Calculated properties

amorphous Ga-Zn oxide (Ga:Zn = 1:5), O atom (neighbours Ga at 1.84 Å (which has 4 O), Zn at 1.98 Å (4 O), Zn at 2.06 Å (4 O), Zn at 2.09 Å (4 O); 3.83 Å from the defect) at interstitial H (charge -1; as H on metal; nearest metals Zn at 1.6 Å, Zn at 1.7 Å, Ga at 3.3 Å, Zn at 3.4 Å and Zn at 3.5 Å)
functional: LAK ΔSCF on r²SCAN geometries
remark: not checked against measurements; a learned potential made the glass; usually not the lowest form at this charge; includes a lasting rearrangement of the glass; without the cell's charged background, about 0.2 eV higher per unit of positive charge
E_B(O 1s) − ⟨E_B(O 1s, defect-free film)⟩: 0.44 eV

Mo((CH3)3CN)2(N(CH3)2)2 adsorbed on Mo(110) precovered with 9.1 CO per nm², surface cell area 1.75 nm²
functional: RPBE//rev-vdW-DF2
remark: the same calculation in rev-vdW-DF2 missed its lab check on clean surfaces
adsorption energy E_ads (negative = bound): 1.94 eV

Si dangling bond (backed by two O and one Si) with added CH3 near the interface of SiO2 on Si(001) (model 2), d_int = 0.9 Å (in a-SiO2, from interface #1)
functional: r2SCAN
remark: one site in one model; the defect moves or rebonds away from this site; the site was built around H, so may be tight; a lower structure may be missing; its depth differs with its charge; not checked against measurements
energy released on binding a free CH3 radical, E_F at the VBM of Si: 1.90 eV
CH3 binding energy vs. the free radical, positive when bound, E_F at Si mid-gap: 2.28 eV
E_bind (gas-phase CH3 radical reference, >0 = bound), E_F = E_CBM of Si: 2.66 eV

the reaction AlCl3* → AlCl2* + Cl* on Al-terminated θ-CuAl2(001) precovered with 6.8 I per nm², 1.46 nm² cell
functional: harmonic transition-state theory on optB88-vdW//rev-vdW-DF2
remark: the same calculation in rev-vdW-DF2 missed its lab check on clean surfaces' barriers; the surface itself rearranges; the saddle has no imaginary mode on a rigid slab; the layer rearranges into a higher form than its reference, and a lower one may exist; may be too fast, as any rise to the separated fragments isn't counted
log10 k_f(200 °C) in s⁻¹: 0.5
log10 k_f(300 °C) in s⁻¹: 2.4
log10 k_f(400 °C) in s⁻¹: 3.8

ferroelectric LiNbO3 in R3c, substitutional iridium on the niobium site (IrNb)
functional: DD-RSH-CAM
nearest-neighbour distance d_NN of Ir (neighbour: O), charge +3: 1.81 angstrom
Δr(Ir) from the lattice site, q = +3: 0.32 angstrom
nearest-neighbour distance d_NN of Ir (neighbour: O), charge +2: 1.80 angstrom
Δr(Ir) from the lattice site, q = +2: 0.22 angstrom
nearest-neighbour distance d_NN of Ir (neighbour: O), charge +1: 1.82 angstrom
Δr(Ir) from the lattice site, q = +1: 0.11 angstrom

zinc-blende Si0.5Ge0.5, substitutional manganese on the silicon site (MnSi), an ordered alloy, charge -2, spin 5/2, about Td symmetry, nucleus: Ge with 4 Si at 2.39 to 2.41 Å, 6.06 Å from the atom with the most spin, mean of 12 alike
functional: HSE06
remark: the isotropic part lacks core polarization
⁷³Ge Fermi contact hyperfine interaction: -0.91 MHz
uniaxial part (A∥ − A_iso)/2 of the Ge-73 hyperfine tensor: -0.09 MHz

hydroxylated monoclinic HfO2 (-111) with terminal and bridging OH densities of 2.3 and 2.3 nm⁻² respectively, reaction O-H* + O-Mg(OH)* → (O)2Mg* + H2O (condensation; following O-H* + MgCp2 → O-Mg(C5H5)* + CpH and then O-Mg(C5H5)* + H2O → O-Mg(OH)* + CpH; the grafted Mg is bonded to two O and one OH of the surface), 1.31 nm² supercell
functional: RPBE//r²SCAN+rVV10
remark: not checked against measurements
activation energy: 1.04 eV
transition-state energy relative to the adsorbed products: 0.05 eV
overall energy barrier including desorption (largest rise from any state to a subsequent one): 1.91 eV

gas-phase ion-pair formation e⁻ + Hf(NiPr2)(OMe)3 → Hf(OMe)3⁻ + NiPr2⁺ (rearranged) + e⁻
functional: r²SCAN-D4//ωB97X-D3(BJ)
remark: not checked against measurements
thermochemical reaction threshold ΔE(0 K): 8.22 eV

adsorbate-free α-Al2O3(0001), band of the C-H stretch of CH3 bonded to N (the higher in wavenumber of 2 such; 2 modes per cell) at the reacting site after the step SiMe2(NMe2)2 → SiMe2(NMe2)* + NMe2*, cell area 1.4 nm²
functional: r²SCAN+rVV10
remark: other bonds also changed, which the equation doesn't show; the product may have lower forms
d_avg of the bonds involved in the stretching mode: 1.096 angstrom
Cartesian force constant of the bonded pair projected onto the bond axis: 28.9 eV/Å²

one Pb atom on free-standing graphene with a six-atom hole (one ring) whose 6 rim atoms each carry one F, where it lands, in a periodic sheet of 72 atoms
functional: r²SCAN+rVV10
Φ (atom side): 4.05 eV

amorphous Si3N4 with 4.3 NH2 and 4.3 NH per nm², band of the antisymmetric N-C stretch of CH3 bonded to N (mixed with the rock of CH3 bonded to N; the higher in wavenumber of 2 such; 3 modes per cell) at the reacting site after the step N-H* + Hf(NMe2)4 → N-Hf(NMe2)3* + HNMe2, 1.2 nm² cell
functional: rev-vdW-DF2
remark: not checked against measurements; one small patch, and a learned potential made the glass; the product may have lower forms
out-of-plane IR intensity per cell: 10 km/mol

titanium aluminum nitride (TiAlN2) in I4_1/amd, phosphorus interstitial migration, P on the N site with that N atom displaced, slowest direction, along [001]
functional: RPBE + harmonic transition-state theory on rescaled r²SCAN geometries and vibrations
remark: not checked against measurements; the small cell strains the interstitial, raising its energy; the small cell strains the saddle, raising its energy; one saddle of the network is mostly a move of host atoms, with an assumed prefactor; most of the impurity would be trapped at vacancies, so a measured diffusivity would be lower
log10 of the diffusion coefficient in m²/s at 100 °C: -34.8
log10 of the diffusion coefficient in m²/s at 400 °C: -22.2
log10 of the diffusion coefficient in m²/s at 800 °C: -16.5
apparent activation energy of the diffusion coefficient at 400 °C: 2.07 eV
base-10 logarithm of the Arrhenius prefactor for diffusion in m²/s at 400 °C: -6.7

slab model of the tetragonal Hf0.5Zr0.5O2 (001) surface (P42/nmc, free-standing, 4 cation layers), hkl relative to a 3.6 Å × 3.6 Å × 5.2 Å cell, alternating Hf and Zr cation planes, each surface covered with 2 H2O per 26 Å² cell
functional: PBEsol on r²SCAN+rVV10 geometries
remark: the same calculation in r2SCAN+rVV10 missed its lab check; the bare film is only metastable; it may have no barrier to the lower form; only metastable
reaction energy per H2O taken up by the bare film (negative if exothermic): -1.208 eV

aqueous cleavage of the Si-O bond of Si(OSi(OH)3)(OH)2-OSi(OH)3 (a cluster model of SiO2) by water (helped by H3PO4), 3 extra explicit H2O, [etchant] = 1 M, associative pathway
functional: PBE0-D3(BJ)/SMD//B3LYP-D4
remark: this method missed its lab check; the change with temperature is unreliable
log10 of the reaction rate per bond in 1/s from the Eyring equation at 80 °C with 1 M etchant: 0.9
log10 of the reaction rate per bond in 1/s from the Eyring equation at 160 °C with 1 M etchant: 0.6

OH-functionalized amorphous SiO2 (4.1 groups/nm²), reaction O-H* + O-GeBr3* → (O)2GeBr2* + HBr (later ligand exchange; following O-H* + GeBr4 → O-GeBr3* + HBr; the grafted Ge is bonded to one O of the surface), 1.45 nm² supercell
functional: HSE06-D3(BJ)//r²SCAN+rVV10
remark: one patch of a glass that a learned potential made
calculated thin-slab band gap including surface states before the reaction: 5.29 eV
slab HOMO energy vs. vacuum before reaction: -8.74 eV
lowest unoccupied energy level of the starting slab with respect to vacuum: -3.45 eV
calculated band gap E_g of the thin slab with surface states at the transition-state geometry: 4.00 eV
calculated thin-slab band gap including surface states after the reaction and removal of any gaseous product: 5.81 eV
E_HOMO (slab, vs. vacuum, after reaction, any gas product removed): -8.80 eV

4H-SiC (P63mc) with V on 2.78% of the Si sites (1.3×10²¹ cm⁻³), periodic array of neutral dopants, site beside 4 C (quasi-cubic), at the undoped r2SCAN lattice, site symmetry m, no spin-orbit coupling
functional: LAK on r²SCAN geometries
remark: not checked against measurements; another form is close in energy, and other methods may prefer it
total spin moment per impurity: 1 μ_B
magnetisation projected onto the V atom: 0.99 μ_B
magnetic moment on the ligands of V: -0.09 μ_B

HfSiO4 in I41/amd, F on O's site next to interstitial H, charge -1, spin 1/2, about C1 symmetry, nucleus: H with 1 Si at 1.47 Å, part of the defect, 2.63 Å from the atom with the most spin
functional: PBEsol on HSE06 geometries
remark: this charge is never the stable one
isotropic ¹H HFCC a_iso: -10.5 MHz
¹H dipolar hyperfine coupling T (A∥ = a_iso + 2T): 5.80 MHz
integrated spin magnetization in the atom's Voronoi volume: 0.068 electrons

La-substituted Pbca HfO2 (antipolar orthorhombic), La/(all cations) = 6.25%, compensating O vacancy site fraction = 1.56%, +3% biaxial strain relative to the polar phase's (001) plane, lowest-energy orientation for this phase, one Hf30La2O63 SQS cell
functional: r²SCAN+rVV10
remark: not checked against measurements
total energy difference with respect to the Pca2_1 ferroelectric film: -25.5 meV per formula unit

zircon-type ZrSiO4, germanium interstitial migration, path: the lowest for long-range travel along one line, charge 0
functional: HSE06
remark: a rival form or path lies close; not checked against measurements
migration volume (positive if pressure raises the barrier): 0.5 Å^3
strain derivative of the migration barrier for biaxial strain in the (001) plane (tensile positive): -50 meV/%
min. dE_m/dε over orientations (uniaxial stress ∥ [100], tensile ε > 0): -30 meV/%
max. dE_m/dε over orientations (uniaxial stress ∥ [100], tensile ε > 0): -18 meV/%

NiSi2 in Fm-3m, O migration by the interstitial mechanism
functional: RPBE + harmonic transition-state theory on rescaled r²SCAN geometries and vibrations
remark: not checked against measurements
log10 of the diffusion coefficient in m²/s at 100 °C: -18.0
log10 of the diffusion coefficient in m²/s at 400 °C: -12.9
log10 of the diffusion coefficient in m²/s at 800 °C: -10.5
apparent activation energy of the diffusion coefficient at 400 °C: 0.85 eV
base-10 logarithm of the Arrhenius prefactor for diffusion in m²/s at 400 °C: -6.6

amorphous Ga2O3, O atom (bonded to 3 Ga; 2.99 Å from the defect) at an O vacancy holding two H (charge +2; as one H on metal and a hydroxyl; the missing O was bonded to 3 Ga; nearest metals Ga at 1.9 Å, Ga at 2.3 Å, Ga at 2.5 Å, Ga at 2.7 Å and Ga at 2.9 Å)
functional: r2SCAN
remark: not checked against measurements; a learned potential made the glass; without the cell's charged background, about 0.2 eV higher per unit of positive charge; with the core hole its sign may differ
O 1s BE shift (initial state only) vs. mean O BE of the defect-free film: -0.14 eV
initial-state O 1s core-level binding energy shift relative to the same atom in the defect-free structure: -0.05 eV

aluminum nitride (AlN), calcium–beryllium complex (CaAl–BeAl), lowest formation energy configuration for each q
functional: r2SCAN
remark: the pair may not be bound; its two charges lie on unlike sites or axes; not checked against measurements
charge-state transition level (−1/−2) referenced to the VBM: 1.58 eV
pressure dependence of the (-1/-2) level above E_V, d(E_T − E_V)/dP: 9 meV/GPa
pressure coefficient of E_C − ε(-1/-2): 33 meV/GPa

a-LaAlO3, reaction Al-O + CH3OH → Al-OCH3 + H-O of one molecule with one Al-O bond, single representative site, bond length 1.75 Å, nearest neighbors 4 O for the attacked Al and 2 Al and 2 La for the leaving O, whose other bonds lie at 85°, 121° and 126° to the breaking bond
functional: rev-vdW-DF2 on r²SCAN+rVV10 geometries
remark: barely checked against measurements; a learned potential made the glass; other bonds change too; probably about 0.2 eV too low, to judge by coupled cluster on molecules; the search is unsure in glasses with a metal; the attacked bond doesn't fully break; a higher saddle may lie on the way
saddle-point energy (isolated molecule + pristine glass taken as zero): 3.21 eV

gaseous SnF(dmamp), name: (1-dimethylamino-2-methyl-2-propoxo)fluorotin
functional: G0W0@ωB97X-D3(BJ)//ωB97X-D3(BJ)
remark: not checked against measurements
ionisation energy of occupied level 20, counted from the highest, degenerate levels grouped: 23.0 eV
ionisation energy of occupied level 21, counted from the highest, degenerate levels grouped: 23.8 eV
ionisation energy of occupied level 22, counted from the highest, degenerate levels grouped: 24.5 eV
ionisation energy of occupied level 23, counted from the highest, degenerate levels grouped: 29.0 eV
ionisation energy of occupied level 24, counted from the highest, degenerate levels grouped: 29.9 eV
ionisation energy of occupied level 25, counted from the highest, degenerate levels grouped: 33.5 eV

amorphous In-Zn-O with In:Zn = 1:3, O atom (bonded to 4 Zn at 1.93 to 2.00 Å), defect-free quenched configuration #7
functional: HSE06 on r²SCAN geometries
remark: such values missed their lab check; a learned potential made the glass
¹⁷O QCC (C_Q): -1.59 MHz

amorphous Ga-Zn oxide (Ga:Zn = 1:1), O atom (bonded to 1 Ga and 2 Zn; 3.78 Å from the defect) at interstitial H (charge +1; as a hydroxyl; nearest metals Zn at 2.2 Å, Zn at 2.5 Å, Ga at 2.7 Å, Zn at 2.7 Å and Ga at 2.8 Å)
functional: r2SCAN
remark: such values missed their lab check; a learned potential made the glass; includes a lasting rearrangement of the glass; the sign means little, as η is near 1
¹⁷O QCC (C_Q): -4.82 MHz
electric field gradient asymmetry parameter: 0.99

coherent, periodic (111) multilayer of perovskite-phase BaTiO3 and BaSnO3, alternating 3 and 1 cation layers, zero stress, C2, pseudocubic a ≤ b ≤ c, monodomain at 0 K, clamped
functional: r²SCAN+rVV10 with PBEsol's Born charges and ε∞
remark: this method missed its lab check; functionals disagree on whether it's polar; the cell is polar, so this may be a frozen ferroelectric's response
k value normal to the layers between fields of ±1 MV/cm: 75.6
induced polarization P_ind (1 MV/cm, E ⊥ layers): 6.60 μC cm⁻²
W_st (1 MV/cm, E ⊥ layers): 2.93 J/cm³

amorphous Ga-Zn-O with Ga:Zn = 2:1, O atom (bonded to 2 Ga and 1 Zn; to 2 Ga without the defect; 3.54 Å from the defect) at an O vacancy (charge +2; the missing O was bonded to 2 Ga and 1 Zn; nearest metals Ga at 1.9 Å, Ga at 2.2 Å, Zn at 2.5 Å, Ga at 3.4 Å and Ga at 3.5 Å)
functional: LAK on r²SCAN geometries
remark: such values missed their lab check; a learned potential made the glass
¹⁷O QCC (C_Q): 5.27 MHz

Sb/GaN(10-10) (single adatom, bare surface)
functional: transition-state theory on r²SCAN+rVV10
remark: this method missed its lab check on barriers; the search for paths was incomplete; a saddle lies slightly off the traced path; assumes that the spin changes freely along the path
jump rate per path along the easiest diffusion direction at 25 °C: 0.00099 s⁻¹
jump rate per path along the easiest diffusion direction at 100 °C: 1.2 s⁻¹
jump rate per path along the easiest diffusion direction at 250 °C: 4200 s⁻¹
jump rate per path along the easiest diffusion direction at 400 °C: 380000 s⁻¹

Ge, vacancy–sulfur complex (VGe–SGe), at the measured lattice, charge -1, spin 1/2, about Cs symmetry, nucleus: S with 3 Ge at 2.41 Å, part of the defect, 3.84 Å from the atom with the most spin
functional: PBEsol on HSE06 geometries
remark: probably depends on the cell's size; sensitive to the k-mesh
³³S nuclear quadrupole coupling constant: 23.2 MHz
integrated spin magnetization in the atom's Voronoi volume: 0.006 electrons

Si in Fd-3m, interstitial Hf at the perfect screw dislocation, Burgers vector 1/2⟨110⟩, line along ⟨110⟩, core structure: glide set, reconstructed with a double period, one defect per 15.4 Å of line
functional: r2SCAN
remark: this method missed its lab check
defect–dislocation interaction energy at E_F = E_g/2 above the VBM, attraction counted as positive, charge 0 at the core and +1 in bulk: 1.72 eV
binding energy to the dislocation in charge state +1 (positive = attractive): 1.50 eV
binding energy to the dislocation in charge state 0 (positive = attractive): 1.96 eV

dissociation of adsorbed Ta(CH3)3Cl2 into adsorbed Ta(CH2)(CH3)2Cl2 and H on the Cl-covered, Al-terminated Al3Ta(110) surface (7.2 Cl nm⁻²), surface cell area 1.4 nm²
functional: r²SCAN+rVV10//rev-vdW-DF2
remark: the same calculation in rev-vdW-DF2 missed its lab check on clean surfaces' barriers; the layer has a lower arrangement that the search missed; the surface itself rearranges; counts from the reactant's rearranged layer; may include a further rebuilding of the surface; a lower path may have been missed
transition-state energy referenced to the vapour-phase reactant: 0.95 eV